DFT results

formula, symmetry, case, theory, remark, result
CrLiCs2Br6, "P-3m1, No. 164", parallel magnetic moments, LDA+U, -, maximum local spin moment 2.984 Bohr magnetons
CaRhSe3, Cmcm, -, SevenNet-l3i5 (machine-learned potential), -, lowest optical-branch frequency at the BZ center (negative for an imaginary mode) 49.98 cm^-1
Cu4AgCo3, "P2/m, No. 10", -, WC, doubtful: it includes the strain energy of another functional's geometry, E_f 0.24 eV/atom
CH4N2Te, "P21212, No. 18", 0.5 GPa, AK13, doubtful, hole conductivity effective mass (directional harmonic mean) 1.303 m0